Computed values

## SnGe5S3Se3, isolated sheet
GGA-PBE results
remark: doubtful
ionization potential: 4.48 eV

## GeBi2Te4, isolated sheet
optB88-vdW results
remark: doubtful
ionization potential: 4.87 eV

## SnO, sheet
GGA-PBE results
ionization potential: 5.19 eV

## HfSe2, isolated sheet
HSE06@PBE results
ionization potential: 5.87 eV

## SnSe2, isolated sheet, +1.5% biaxial strain in its plane
HSE06 results
ionization potential: 6.63 eV

## WSeTe, sheet
HSEsol results
ionization potential: 5.23 eV

## Ga3N3H2, isolated sheet
GGA-PBE results
remark: doubtful
ionization potential: 2.14 eV

## AlN, sheet
r²SCAN results
ionization potential: 5.56 eV